formula  space group  case  method  remark  isotropic ⁹¹Zr hyperfine coupling a [MHz]
monoclinic ZrO2  P21/c  La on Zr's site next to Si on Zr's site, charge 0, spin 1/2, about C1 symmetry, nucleus: Zr with 7 O at 2.08 to 2.27 Å, 2.27 Å from the atom with the most spin  PBEsol on HSE06 geometries  a lower, rearranged state exists; the isotropic part is numerically unsure by about 3 MHz; the isotropic part lacks core polarization  8.28